DFT results

formula; space group; case; theory; result
monoclinic HfO2; P21/c; Nb on Hf's site next to a vacancy of O, charge -2, spin 1/2, on the O site with 4 Hf at a mean 2.20 Å, about C1 symmetry, nucleus: Hf with 6 O at 2.07 to 2.26 Å, 3.14 Å from the atom with the most spin; HSE; "net spin on the atom (in its Voronoi cell) 0.000 electrons; net s spin on the atom (in its PAW sphere) -0.001 electrons; net p spin on the atom (in its PAW sphere) -0.001 electrons; net d spin on the atom (in its PAW sphere) -0.001 electrons"
4H-SiC; -; complex formed by a native carbon interstitial and a titanium-for-silicon substitution, 4H polytype, charge -1, spin 1/2, on the quasi-cubic site of Si, about Cs symmetry, nucleus: Si with 4 C at 1.80 to 1.90 Å, 2.62 Å from the atom with the most spin, mean of 2 alike; PBEsol on HSE06 geometries; net spin on the atom (in its Voronoi cell) 0.045 electrons